{"compound": "Ba2I3Br", "space_group": "C2/m", "method": "r2SCAN+rVV10", "Ba root mean square displacement (1D RMSD) at 298 K [angstrom]": 0.160, "I root mean square displacement (1D RMSD) at 298 K [angstrom]": 0.170, "Br root mean square displacement (1D RMSD) at 298 K [angstrom]": 0.157}